[GGA-PBEsol] MgAg4Al2 (space group R-3m): ΔE_f = -0.1 eV/atom
[MACE-MPA-0 (machine-learned potential)] ordered Cd0.75Zn0.25S0.25Te0.75 (space group R3m): ΔE_f = -0.5 eV/atom
[LDA] GeS2 (space group Pc) (remark: doubtful: it includes the strain energy of another functional's geometry): ΔE_f = -0.4 eV/atom; vs experiment: GeS2 (phase not stated): formation enthalpy -125.4 kJ/mol (298 K)
[GGA-PBEsol] SrScP (space group P4/nmm): ΔE_f = -1.0 eV/atom
[SevenNet-0 (machine-learned potential)] HfFeGe (space group I4/mmm): ΔE_f = -0.6 eV/atom
[GGA-PBEsol] Ni3Cu (space group R-3m): ΔE_f = 0.0 eV/atom
[MACE-MPA-0 (machine-learned potential)] ZrNb2VN4 (space group Imm2): ΔE_f = -1.2 eV/atom
[HSE] HfMoSb4 (space group Cm) (remark: doubtful: it includes the strain energy of another functional's geometry): ΔE_f = -0.3 eV/atom
[PBEsol+D3] chalcopyrite zinc tin arsenide: ΔE_f = -0.2 eV/atom; vs experiment: formation enthalpy -58.6 kJ/mol
[MACE-MPA-0 (machine-learned potential)] MgPrPtIn3 (space group Pmma): ΔE_f = -0.6 eV/atom
[TM] Cd3S2Se (space group Cc) (remark: doubtful: it includes the strain energy of another functional's geometry): ΔE_f = -0.6 eV/atom
[r²SCAN] ZrTaTiWC4 (space group Cm): ΔE_f = -0.7 eV/atom
[LDA] MoCr4 (space group I4/m): ΔE_f = 0.1 eV/atom
[TM] Ni3Sn-type La3Al (space group P63/mmc) (remark: doubtful: it includes the strain energy of another functional's geometry): ΔE_f = -0.2 eV/atom
[SOGGA11] BaMgGa4 (space group P6/mmm): ΔE_f = -0.4 eV/atom
[WC] WSnS3Te (space group Imm2) (remark: doubtful: it includes the strain energy of another functional's geometry): ΔE_f = -0.4 eV/atom
[PET-OMAD-S+D3(BJ) (machine-learned potential)] CdHg4S2Se3 (space group Imm2): ΔE_f = -0.2 eV/atom
[LDA] WNiGe (space group Pnma) (remark: doubtful: it includes the strain energy of another functional's geometry): ΔE_f = -0.1 eV/atom
[optB88-vdW] ZrIrP (space group Pnma) (remark: doubtful: it includes the strain energy of another functional's geometry): ΔE_f = -1.1 eV/atom
[HSE] Li2HgSiSe4 (space group I-42m): ΔE_f = -0.8 eV/atom
[r²SCAN+SOC] BaSr2Zn4 (space group Immm) (remark: doubtful: it includes the strain energy of another functional's geometry): ΔE_f = -0.2 eV/atom
[r²SCAN+D3(BJ)-ATM] InAl4P5 (space group Cm): ΔE_f = -0.7 eV/atom
[HSE] YSc2Hf3Ir6 (space group Immm): ΔE_f = -1.1 eV/atom
[MS-PBEl] Ag2V3S6Se (space group P-62m) (remark: doubtful: it includes the strain energy of another functional's geometry): ΔE_f = -0.6 eV/atom